DFT results

| formula | symmetry | method | result |
|---|---|---|---|
| rhombohedral Bi3Na3Se8U | R-3m, no. 166 | r2SCAN+rVV10 | mean Bader charge (Na) 0.86 e; mean Bader charge (Bi) 1.20 e; mean Bader charge (U) 1.97 e; mean Bader charge (Se) -1.02 e |
| monoclinic Al2Ni4Zr3 | C2/m, no. 12 | r2SCAN | mean Bader charge (Zr) 1.45 e; mean Bader charge (Ni) -1.78 e; mean Bader charge (Al) 1.38 e |